With r2SCAN meta-GGA, we obtain for Ti4GeN2 (P63/mmc) (remark: the magnetic order is undecided) a largest local moment of 0.23 Bohr magnetons, a μ_0M_s of 0.00 T, an absolute value of the spin polarization at EF of 0.00 % and a ferromagnetic stabilization energy relative to the lowest competing magnetic order of -1 meV per magnetic atom.
Calculations on 6H-BaTcO₃ with r2SCAN meta-GGA yield a largest local moment of 1.46 Bohr magnetons, a μ_0M_s of 0.00 T and a ferromagnetic stabilization energy relative to the lowest competing magnetic order of -307 meV per magnetic atom.
With r2SCAN meta-GGA, we obtain for Ce₂Co₁₅Ga₂ (R3̄m) a largest local moment of 1.84 Bohr magnetons, a μ_0M_s of 1.04 T and an absolute value of the spin polarization at EF of 55 %.
With r2SCAN meta-GGA, we obtain for MoMnAs₂ (Pmn2₁) a largest local moment of 3.38 Bohr magnetons, a μ_0M_s of 0.55 T, an absolute value of the spin polarization at EF of 9 % and a ferromagnetic stabilization energy relative to the lowest competing magnetic order of 139 meV per magnetic atom.
With r2SCAN+rVV10, we obtain for ZnIrB4C16N16 (C2/m) (remark: the magnetic order is undecided) a largest local moment of 0.50 Bohr magnetons, a μ_0M_s of 0.02 T and a ferromagnetic stabilization energy relative to the lowest competing magnetic order of 0.0 meV per magnetic atom.
Calculations on Ni₁₅RhSi₈O₃₂ (P1̄) with HSE06 hybrid DFT (remark: the magnetic order is undecided) yield a largest local moment of 1.72 Bohr magnetons, a μ_0M_s of 0.02 T and a ferromagnetic stabilization energy relative to the lowest competing magnetic order of -1 meV per magnetic atom.
With r2SCAN meta-GGA, we obtain for Ba3TcO6 (C2/m) (remark: the magnetic order is undecided) a largest local moment of 0.51 Bohr magnetons, a μ_0M_s of 0.00 T and a ferromagnetic stabilization energy relative to the lowest competing magnetic order of -5 meV per magnetic atom.
Calculations on CsCo₃O₆ (Cmcm) with r2SCAN meta-GGA yield a largest local moment of 0.89 Bohr magnetons, a μ_0M_s of 0.00 T and a ferromagnetic stabilization energy relative to the lowest competing magnetic order of -31 meV per magnetic atom.